crystal  space group  functional  remark  result
Cd3PbSe2Te2  Fmm2, no. 42  HISS  -  cell volume per atom 33.8 Å^3/atom
LaAlSe3 (lanthanum aluminum selenide)  Pm-3m, no. 221  DFT-PBEsol  without LO-TO splitting  highest Γ-point phonon frequency 321 1/cm